DFT results

- amorphous SiO2 with 1.4 free OH per nm², etch step (*O)Si(OH)3 + H2O(g) + H2O(g) → *OH + H2O(g) + Si(OH)4(g) (H2O breaking the last Si-O back bond, with a second H2O as the proton's relay; once the site has reacted with 2 H2O), at the Si that starts bonded to O at 1.62, O at 1.63, O at 1.63 and O at 1.64 Å, whose 1.64 Å bond breaks, 1.45 nm² cell: transition-state theory on rev-vdW-DF2//r²SCAN+rVV10 (remark: r2SCAN+rVV10 missed its lab check on barriers; a higher saddle may lie on the way; one patch of a glass that a learned potential made; one site of one small amorphous model; the barrier may be largely the molecule's release from another site; the products lie above the transition state; the surface is metastable, as it has a lower form) log10 of the elementary-step rate constant in s⁻¹ from the adsorbed state at T = 25 °C -21.7, log10 of the elementary-step rate constant in s⁻¹ from the adsorbed state at T = 250 °C -6.7, log10 of the elementary-step rate constant in s⁻¹ from the adsorbed state at T = 600 °C 1.2
- clean 2×1 two-atomic-layer Ge film on Si(001), reaction SiH3CH3(g) → SiH2CH3* + H* (dissociative adsorption) at the two atoms of one dimer (bare Ge and bare Ge), surface cell area 2.36 nm²: transition-state theory on r²SCAN+rVV10 (remark: this method missed its lab check on barriers; a lower path may exist) log10 k_ads→TS (k in s⁻¹) at 800 °C 9.4, log10 k_ads→TS (k in s⁻¹) at 1000 °C 9.9
- Si(100)-(2×1), with one Br on each dimer atom, etch step (*Si)2SiBr2 → the surface without it + SiBr2(g) (SiBr2 leaving; once the site has reacted with 1 Br2), 1.18 nm² cell: transition-state theory on HSE06-D3(BJ)//r²SCAN+rVV10 (remark: r2SCAN+rVV10 missed its lab check on barriers; includes the strain of a crowded layer; one ligand starts as a bridge to another atom; other bonds change too) base-10 logarithm of the rate constant over the barrier, in s⁻¹, at 25 °C -5.7, base-10 logarithm of the rate constant over the barrier, in s⁻¹, at 250 °C 2.4, base-10 logarithm of the rate constant over the barrier, in s⁻¹, at 600 °C 6.7
- β-phase Si3N4(0001) at coverages of 6.0 NH2 nm⁻² and 6.0 NH nm⁻², reaction N-H* + B(OMe)3 → N-B(OMe)2* + MeOH (first ligand exchange), 1.50 nm² surface cell: transition-state theory on rev-vdW-DF2//r²SCAN+rVV10 (remark: r2SCAN+rVV10 missed its lab check on barriers) log10 surface reaction rate constant (s⁻¹, from the adsorbed state, 100 °C) -2.1, log10 surface reaction rate constant (s⁻¹, from the adsorbed state, 200 °C) 0.8, log10 surface reaction rate constant (s⁻¹, from the adsorbed state, 300 °C) 2.7, log10 surface reaction rate constant (s⁻¹, from the adsorbed state, 400 °C) 4.0